- Ca3Ga9Pd2 (#71), (100)-oriented surface: r2SCAN+rVV10 work function 4.04 eV
- ClGdH2 (#166): r2SCAN+rVV10 sliding energy barrier 1.17 meV Å⁻², energy barrier for interlayer sliding at the more resistant gap if two exist 1.17 meV Å⁻²
- ScPd3Zn2 (Cmmm): r2SCAN meta-GGA calculated density 9.09 g cm⁻³, energy relative to competing phases 14 meV atom⁻¹, cohesive energy (E_coh) 3.93 eV/atom, electronic density of states at the Fermi level N(EF) 0.26 per eV per atom
- Zn2GaPN4 (I-4): HSE06 with spin-orbit coupling where it matters, at 300 K density of states effective mass for electrons mde with the HSE06 hybrid functional 0.32 m_e
- Zr3C (R-3m), dilute Cu solute: r2SCAN meta-GGA Cu solution enthalpy 0.46 eV, ΔH_sol(Cu) at saturation 0.85 eV, Cu impurity relaxation volume Ω_rel -7.4 Å^3, ΔH_sol(saturation) − ΔH_sol(elemental reference) 0.39 eV
- GaIrTi6 (#200): DFT (PBEsol) calculated density 7.39 g cm⁻³, energy relative to competing phases 13 meV atom⁻¹, electronic density of states at the Fermi level N(EF) 1.56 per eV per atom
- AgCa2Sn2 (#12): r2SCAN meta-GGA calculated density 5.23 g cm⁻³, energy relative to competing phases 10 meV atom⁻¹, cohesive energy (E_coh) 3.34 eV/atom, electronic density of states at the Fermi level N(EF) 0.33 per eV per atom
- CuCdGaS3 (C2221): r2SCAN+rVV10 formation energy per atom -0.72 eV/atom
- LiNa2Ni3O6 (#2), neutral Ni vacancy defect (v_Ni): r2SCAN+U total magnetic moment difference (cell with one vacancy minus perfect cell) 0.00 μB
- CdFeMnPd5 (#123): r2SCAN meta-GGA calculated density 10.35 g cm⁻³, energy relative to competing phases 48 meV atom⁻¹, cohesive energy (E_coh) 3.98 eV/atom, electronic density of states at the Fermi level N(EF) 0.28 per eV per atom
- La2Pd12Si7 (#147): r2SCAN meta-GGA formation energy per atom -0.81 eV/atom
- Cu3Au4 (I4/mmm), (103) surface: RPBE surface energy γ 0.77 J/m²